Calculated properties

When InGaSb2 (space group No. 59) (8 GPa) is calculated with PET-MAD-S 1.6 (machine-learned potential), the volume is 23.2 Å³ per atom. We ran GGA-PBEsol on Zn8Se7Te (space group No. 160) (+0.75% [0001] uniaxial strain) and found that its volume is 23.2 Å³ per atom. We ran DFT-LDA on a sheet of SnSe (remark: doubtful) and found that its electron affinity is 4.08 eV. We ran MACE-MPA-0 (machine-learned potential) on GeSb2O6 (space group P-31m) and found that its formation energy is -1.46 eV per atom. We ran GFN1-xTB (tight binding) on CSi9 (space group No. 160) and found that its volume is 19.8 Å³ per atom. We ran DFT-LDA on SbAs (space group No. 11) (remark: doubtful: it includes the strain energy of another functional's geometry) and found that its energy relative to the R3m order is 74.75 meV/atom. We ran revPBE on HfRuMoN3 (space group No. 107) (8 GPa) and found that its theoretical band gap is 0.00 eV. We ran r²SCAN on CuIn2GeO6 (space group No. 187) ((0001) in-plane biaxial strain of +1.2%) and found that its lattice constant a is 3.478 Å, its lattice constant c is 11.29 Å, its density is 6.482 g/cm³, its mean distance to the nearest neighbour is 1.946 Å, its shortest distance from O to its first shell of neighbours is 1.791 Å and its longest distance from O to its first shell of neighbours is 2.112 Å. When Pd2GeSi (space group No. 99) is calculated with MS2, the density of states within about 0.2 eV of the Fermi level is 0.247 states/eV per atom and the mean Fermi velocity is 7.605 10⁵ m/s. When Ti2WRu3 (space group Cmmm) (-0.5% uniaxial strain along [100]) is calculated with PET-MAD-S 1.6 (machine-learned potential), the volume is 14.7 Å³ per atom. When InAlN2 (space group No. 8) (-2.25% [010] uniaxial strain) is calculated with GGA-PBEsol, the volume is 12.7 Å³ per atom. We ran GGA-PBEsol on Zr3MoSi4 (space group Pm) and found that its density of states within about 0.2 eV of the Fermi level is 0.579 states/eV per atom. We ran MACE-MPA-0 (machine-learned potential) on Y2MnNiO6 (space group No. 187) and found that its bulk modulus is 140 GPa. We ran DFT-LDA on NaPt2 (space group Fd-3m) (on the lattice of NaAg2) (remark: doubtful) and found that its density of states within about 0.2 eV of the Fermi level is 0.534 states/eV per atom. When ZrSiO4 (space group No. 65) is calculated with GW (G₀W₀@PBEsol), the theoretical smallest direct gap is 3.291 eV. When BaInBi (space group No. 194) is calculated with MACE-MPA-0 (machine-learned potential), the shear modulus (Hill average) is 3.40 GPa, the Young's modulus (Hill average) is 9.76 GPa, the elastic constant C11 is 33.03 GPa, the elastic constant C12 is 31.95 GPa, the elastic constant C13 is 21.36 GPa and the elastic constant C33 is 23.77 GPa. We ran MACE-MPA-0 (machine-learned potential) on D03 Ni3Sn and found that its formation energy is -0.13 eV per atom. Experiment gives Ni3Sn (LT, P63/mmc) a formation enthalpy of -93.8 kJ/mol (298 K). When TiSiO4 (space group No. 65) is calculated with GW (G₀W₀@PBE), the theoretical band gap is 2.87 eV. We ran GGA-PBEsol on CoNiIn2 (space group No. 123) ((001) in-plane biaxial strain of -1.6%) and found that its density of states within about 0.2 eV of the Fermi level is 0.575 states/eV per atom, its mean Fermi velocity is 4.546 10⁵ m/s, its spin polarisation near the Fermi level is -3.35 %, its largest spin moment on one atom is 0.578 μB, its energy relative to the unstrained cell is 2.266 meV/atom and its mean in-plane stress, positive in tension is -1.052 GPa. We ran PET-OMat-S (machine-learned potential) on NbMo3N4 (space group No. 187) ((10-10) in-plane biaxial strain of +2%) and found that its energy relative to the unstrained cell is 17.77 meV/atom and its mean in-plane stress, positive in tension is 13.14 GPa. We ran rev-vdW-DF2 on Cr2SeTe (space group No. 99) and found that its density is 6.384 g/cm³, its mean distance to the nearest neighbour is 2.473 Å, its lattice constant a is 3.552 Å, its lattice constant c is 6.402 Å and its mean distance from the Cr site to its 8 nearest neighbours is 2.514 Å. We ran r²SCAN on LaRh2Ge2 (space group No. 139) and found that its theoretical band gap is 0.00 eV. When Zn2HfSnO6 (space group R3) is calculated with GGA-PBEsol, the theoretical smallest direct gap is 2.637 eV. When GaAl2N3 (space group No. 156) is calculated with GGA-PBEsol, the bulk modulus is 198 GPa.